Simulation summary

* BaPt2In (11-20) (R-3m, No. 166), t_film = 4.6 Å: PBEsol theoretical band gap 0.00 eV
* MnCuGa (11-20) (P63/mmc, No. 194), t_film = 8.2 Å: HSE06 theoretical band gap 0.00 eV
* L12 VRh3 (111), t_film = 8.7 Å: r2SCAN theoretical band gap 0.00 eV
* GaAlGe (F-43m, No. 216): HSE06 theoretical band gap 0.00 eV
* Ba5Zn3Cd3 (P-6m2, No. 187): HSEsol+SOC theoretical band gap 0.00 eV
* AgSnSiSe4 (C2, No. 5): HSE12 theoretical band gap 0.00 eV
* Ag2PdO2 (110) (C2/m, No. 12), t_film = 5.6 Å: GW (G0W0@r2SCAN) theoretical band gap 1.09 eV
* Sc2VAsO8 (I-4m2, No. 119): HSE06 theoretical band gap 4.88 eV
* Nb2PdAl3 (P63/mmc): vdW-DF-C09 theoretical band gap 0.00 eV
* CdInSbSe (11-20) (R3m, No. 160), t_film = 6.7 Å: HSEsol theoretical band gap 1.57 eV
* Hf3Zr3AuSb2 (P-62m), (10-10) surface, 20.0 Å film: HSE06 theoretical band gap 0.00 eV
* Hf2Co2In, thin film exposing the (100) face, thickness: approx. 7 Å, indexing: ordered cell, substitution: Ni for outermost Co: r2SCAN theoretical band gap 0.00 eV
* Y3ScC2Se2 (P3m1), (11-20) surface, 5.5 Å film: HSE06 theoretical band gap 0.99 eV
* ordered MgIn0.75Ga0.25 (P4/mmm, No. 123): r2SCAN+rVV10 theoretical band gap 0.00 eV
* phi-AgIn2 (I4/mcm), (100) surface, 10.2 Å film: HSE06 theoretical band gap 0.00 eV [measured: bulk AgIn2 (C16, I4/mcm): band gap 0 eV (a metal, no gap)]
* NiO2 (P63mc), sheet, 3 layers: r2SCAN+D3(BJ) theoretical band gap 1.44 eV
* CaB2C2 (I4/mcm), (100) surface, 8.0 Å film: r2SCAN theoretical band gap 1.84 eV
* HgP2 (P43212), (001) surface, 9.8 Å film: HSE06 theoretical band gap 1.90 eV
* BiSb3Se4Te2 (Cm, No. 8), atomically thin sheet, 2 monolayers: HLE17 theoretical band gap 1.06 eV
* Na4OI2 (I4/mmm), (100) surface, 4.6 Å film: PBEsol theoretical band gap 2.23 eV
* RbSbF3Br (010) (P-1, No. 2), t_film = 6.8 Å: r2SCAN+D4 theoretical band gap 4.34 eV
* Ti2Al3 (110) (P4/m, No. 83), t_film = 8.9 Å: HSEsol theoretical band gap 0.00 eV
* Pd5Se (100) (C2/m, No. 12), t_film = 11.5 Å: PBEsol theoretical band gap 0.00 eV
* Ca3Ir2Ge4 (C2/m), (010) surface, 8.6 Å film: optB88-vdW theoretical band gap 0.00 eV
* La2Pd2O5 (P42/m, No. 84): HSE06 theoretical band gap 2.90 eV
* CsSnBiI5Br (Cc, No. 9): HSE06 theoretical band gap 2.72 eV
* RbNaO (100) (P4/nmm, No. 129), t_film = 4.0 Å: BLYP+D3(BJ) (remark: doubtful) theoretical band gap 1.48 eV
* Ni5Al3 (100) (Pbam, No. 55), t_film = 7.4 Å: HSE06 theoretical band gap 0.00 eV
* Nb7Ru (I4/mmm), (100) surface, 6.9 Å film: r2SCAN theoretical band gap 0.00 eV
* MgBeSe2 (11-20) (P3m1, No. 156), t_film = 7.8 Å: PBE0@PBE theoretical band gap 4.70 eV
* Pd6CuAl2 (Fmmm, No. 69): r2SCAN+D3(BJ) theoretical band gap 0.00 eV
* V5Ru2 (100) (C2/m, No. 12), t_film = 9.3 Å: r2SCAN+SOC theoretical band gap 0.00 eV